Calculations on a shorted capacitor of polar (Pca21) Hf0.5Zr0.5O2 (111) between Rh(111) electrodes (6 cation planes thick, ordered alloy, fcc Rh strained to fit the film, abrupt single-domain model, polarization counted from cubic fluorite, polarized from bottom to top, with one O vacancy just under cation plane 2 from the bottom (by its place in the cubic fluorite), on a site that is threefold in the bulk, one per 45 Å², neutral cell) with RPBE on r2SCAN+rVV10 geometries (remark: not checked against measurements; the defect is spread over several sites) yield a vacancy formation energy (relative to O2 at 0 K, uncorrected) of 3.73 eV.
Calculations on an orthorhombic (Pca2_1) Hf0.5Zr0.5O2(001) ferroelectric capacitor with Ti-terminated TiN(111) electrodes at zero bias (8 cation planes thick, ordered alloy, rock-salt TiN strained to fit the film, abrupt single-domain model, polarization counted from cubic fluorite, polarized from bottom to top, with one O vacancy between cation planes 6 and 7 from the bottom, on a site that is threefold in the bulk, one per 79 Å², neutral cell) with RPBE on r2SCAN+rVV10 geometries (remark: not checked against measurements; the film became distorted at an interface) yield a vacancy formation energy (relative to O2 at 0 K, uncorrected) of 5.34 eV.
Calculations on a ferroelectric o-phase (Pca21) Hf0.5Zr0.5O2 (111) layer between two grounded Ru (0001) contacts (6 cation planes thick, ordered alloy, hcp Ru strained to fit the film, abrupt single-domain model, polarization counted from cubic fluorite, polarized from bottom to top, with one O vacancy just under cation plane 3 from the bottom (by its place in the cubic fluorite), on a site that is threefold in the bulk, one per 45 Å², neutral cell) with RPBE on r2SCAN+rVV10 geometries (remark: not checked against measurements; includes a change in the film far from the defect) yield a vacancy formation energy (relative to O2 at 0 K, uncorrected) of 5.46 eV.
With r2SCAN+rVV10, we obtain for a polar orthorhombic Hf0.5Zr0.5O2(111) thin film (space group Pca2_1) with platinum (111) top and bottom electrodes shorted together (6 cation planes thick, ordered alloy, fcc Pt strained to fit the film, abrupt single-domain model, polarization counted from cubic fluorite, polarized from bottom to top, with one O vacancy in the outermost layer at the top interface, one per 45 Å², neutral cell) (remark: not checked against measurements; an electrode reconstructed) a vacancy formation energy (relative to O2 at 0 K, uncorrected) of 2.88 eV, a number of electrons that the defect gives the bottom electrode's own atoms (Bader) of 0.00 and a number of electrons that the defect gives the top electrode's own atoms (Bader) of 0.92.
Calculations on a ferroelectric o-phase (Pca21) Hf0.5Zr0.5O2 (001) layer between two grounded Mo (110) contacts (8 cation planes thick, ordered alloy, bcc Mo strained to fit the film, abrupt single-domain model, polarization counted from cubic fluorite, polarized from bottom to top, with one O vacancy between cation planes 5 and 6 from the bottom, on a site that is fourfold in the bulk, one per 79 Å², neutral cell) with LDA on r2SCAN+rVV10 geometries (remark: not checked against measurements) yield a vacancy formation energy (relative to O2 at 0 K, uncorrected) of 6.44 eV.
Calculations on a shorted capacitor of polar (Pca21) HfO2 (111) between Ru(0001) electrodes (6 cation planes thick, hcp Ru strained to fit the film, abrupt single-domain model, polarization counted from cubic fluorite, polarized from bottom to top, with one O vacancy just above cation plane 1 from the bottom (by its place in the cubic fluorite), on a site that is fourfold in the bulk, one per 45 Å², neutral cell) with r2SCAN+rVV10 (remark: not checked against measurements) yield a vacancy formation energy (relative to O2 at 0 K, uncorrected) of 5.12 eV, a number of electrons that the defect gives the bottom electrode's own atoms (Bader) of 0.83 and a number of electrons that the defect gives the top electrode's own atoms (Bader) of 0.02.